Formula & Case & Method & Remark & Thermodynamic charge transition level ε(0/-1) relative to the valence band maximum of monolayer WSe$_{2}$ [eV] \\
\hline
a Se vacancy near the interface of amorphous HfO2 on monolayer WSe2 & 1.6 Å into the monolayer WSe2 from interface 2, at a site bonded to 3 W & TASK & one site in one model; the same calculation in HSE06 missed its lab check & 1.19 \\